Calculated properties

a single Mo adatom on Mo(110) with 25% of the surface-layer atoms replaced by Si was studied in PBEsol (remark: the same calculation in r2SCAN+rVV10 missed its lab check on metal adatoms; the added element's arrangement is assumed), where its adsorption energy relative to the free atom (negative = bound) equals -5.543 eV.
Within r2SCAN+rVV10, a single C adatom on W(110) (remark: not checked against measurements) is found to have an adsorption energy relative to the free atom (negative = bound) of -8.122 eV.